{"formula": "monoclinic Ho2MgHfO6", "sg": "P21/c, No. 14", "xc": "r2SCAN", "formation energy from the elements [eV per atom]": -3.7}